DFT-PBE predicts that Sr2TiRuO6 (I4/m, tetragonal) (+0.5% biaxial strain in the (100) plane) has a c of 7.923 Å, a ρ of 5.665 g cm⁻³, an average nearest-neighbor distance of 2.124 Å, a shortest Sr nearest-neighbour distance of 2.745 Å, a longest Sr bond length in the first coordination shell of 2.845 Å and a lattice strain Δd/d0 of the (100) planes of -0.387 %.

PBEsol+D3(BJ) predicts that ordered CuCl0.5I0.5 (R-3m, rhombohedral) (remark: doubtful) has an electronic DOS in a window of about ±0.2 eV centered on the Fermi energy of 0.100 states/eV per atom.

DFT-PBEsol predicts that ZrMoP (P-62m, hexagonal) (+1.6% biaxial strain in the (0001) plane) has a unit-cell parameter a of 6.991 Å, a c of 3.376 Å, a ρ of 7.605 g cm⁻³, an average nearest-neighbor distance of 2.581 Å, a shortest Zr nearest-neighbour distance of 2.717 Å and a longest Zr bond length in the first coordination shell of 2.988 Å.

WC predicts that InBAlN3 (P2_1, monoclinic) has a calculated direct gap Eg,dir of 2.684 eV.

r²SCAN+D3(BJ) predicts that AlNbAs2I2 (P2/m, monoclinic) has a formation energy from the elements of -0.27 eV/atom.

DFT-r2SCAN predicts that ordered Ba0.5Ca0.5TiO3 (I-42m, tetragonal) (remark: doubtful) has a directional harmonic mean hole mass ⟨1/mh*⟩⁻¹ of 1.298 mₑ.

DFT-PBEsol gives NaBeSb (P6_3/mmc, hexagonal) (-0.8% biaxial strain in the (0001) plane) a lowest q = 0 optical phonon frequency ν_opt (minus sign if imaginary) of 49.05 1/cm.

HSE06@PBE gives K4AlTaCl12 (R-3m) (+2.4% biaxial strain in the (10-10) plane) a calculated bandgap of 2.91 eV.